Simulation summary

Compound  System  Functional  Remark  Result
bare Mo(110) surface  band of the symmetric Mo-O stretch of O bonded to C and two Mo (mixed with the skeletal bend at O bonded to C and two Mo; one mode per cell) at the reacting site after the step OMe* → H2C=O* + H* (earlier: OMe is adsorbed alone), 1.1 nm² cell  PBEsol  the product may have lower forms  average length of the stretching bonds 2.089 Å
β-Si3N4(0001) with 6.0 NH2 and 6.0 NH per nm²  band of the antisymmetric N-H stretch of NH2 bonded to Hf (the lower in wavenumber of 2 such; one mode per cell) at the reacting site before the step N-HfCl(NH2)2* + NH3 → N-Hf(NH2)3* + HCl (earlier: HfCl4 binds at N-H and loses Cl as HCl, then NH3 replaces the grafted group's Cl with NH2, releasing HCl (twice)), 1.5 nm² cell  r2SCAN+rVV10  -  average length of the stretching bonds 1.019 Å; longitudinal interatomic force constant (Cartesian IFC) of the bond 39.7 eV/Å²
alpha-cristobalite SiO$_{2}$ (101) surface carrying 4.9 × 10¹⁴ single silanols/cm²  band of the Si-O stretch of OH bonded to La and Si (mixed with the motion of the slab's own bonds; the higher in wavenumber of 2 such; one mode per cell) at the reacting site after the step La-O-H* + HfCl4 → La-O-HfCl3* + HCl (earlier: LaCp3 binds at O-H and loses Cp as CpH, then H2O replaces the grafted group's Cp with OH, releasing CpH (twice)), 1.6 nm² cell  r2SCAN+rVV10  the product may have lower forms  average length of the stretching bonds 1.622 Å; longitudinal interatomic force constant (Cartesian IFC) of the bond 25.8 eV/Å²; band composition (share of the assigned motion) 58 %
amorphous InGaZnO$_{4}$ slab bearing 6.9 OH per square nanometer of surface  band of the O-H stretch of weakly hydrogen-bonded OH bonded to two Zn (one mode per cell) at the reacting site after the step O-H* + TiCl4 → O-TiCl3* + HCl, 1.2 nm² cell  rev-vdW-DF2  one small patch, and a learned potential made the glass; the product may have lower forms  average length of the stretching bonds 0.974 Å
Si(100)-(2×1), with one NH2 and one H on each dimer, and every NH2 on the same side of the row  band of the Hf-N stretch of N bonded to two C and Hf (mixed with the motion of the slab's own bonds; the lower in wavenumber of 2 such; one mode per cell) at the reacting site after the step N-H* + Hf(NEtMe)4 → N-Hf(NEtMe)3* + HNEtMe, 1.2 nm² cell  rev-vdW-DF2  the product may have lower forms  average length of the stretching bonds 2.080 Å
bare Cu(111) surface  band of the symmetric C-H stretch of CH3 bonded to N (2 modes per cell) at the reacting site after the step SiMe3(NMe2) → SiMe3* + NMe2*, 0.9 nm² cell  PBEsol  the product may have lower forms  average length of the stretching bonds 1.115 Å
hydroxyl-terminated α-Al$_{2}$O$_{3}$(0001) (15.3 μ-OH/nm²)  band of the symmetric C-H stretch of CH2 bonded to two C (one mode per cell) at the reacting site after the step O-H* + Ru(EtCp)2 → O-Ru(EtCp)* + EtCpH, 1.4 nm² cell  r2SCAN+rVV10  the product may have lower forms  average length of the stretching bonds 1.099 Å; longitudinal interatomic force constant (Cartesian IFC) of the bond 28.0 eV/Å²
bare Ir(111) surface  band of the symmetric N-C stretch of CH3 bonded to N (one mode per cell) at the reacting site after the step SiMe3* → SiMe2* + Me* (earlier: SiMe3(NMe2) dissociates at its bond to NMe2), 1.0 nm² cell  r2SCAN+rVV10  the product may have lower forms  average length of the stretching bonds 1.469 Å; longitudinal interatomic force constant (Cartesian IFC) of the bond 17.7 eV/Å²
Ru(0001), with a quarter layer of O in hcp hollows (2×2)  band of the W-O stretch of O bonded to Ru and W (one mode per cell) at the reacting site after the step WF6 → WF5* + F*, 1.0 nm² cell  PBEsol  the product may have lower forms  average length of the stretching bonds 1.777 Å
OH/H-terminated AlN(10-10) (one OH on each surface Al, one H on each surface N)  band of the Al-O stretch of O bonded to Al and Hf (mixed with the Hf-O stretch of O bonded to Al and Hf; one mode per cell) at the reacting site after the step O-H* + Hf(NMe2)4 → O-Hf(NMe2)3* + HNMe2, 0.9 nm² cell  rev-vdW-DF2  the product may have lower forms  average length of the stretching bonds 1.726 Å
bare Rh(111) surface  band of the symmetric Rh-Si stretch of Si bonded to three Rh (one mode per cell) at the reacting site after the step SiH3* → SiH2* + H* (earlier: SiH4 dissociates at its bond to H), 1.0 nm² cell  PBEsol  two H had left the Si atom beforehand, which the equation doesn't show; the product may have lower forms  average length of the stretching bonds 2.299 Å
4H-SiC(0001), with one OH on each top Si atom  band of the Si-O stretch of OH bonded to Si (the higher in wavenumber of 2 such; one mode per cell), 1.0 nm² cell  rev-vdW-DF2  an idealized termination  average length of the stretching bonds 1.670 Å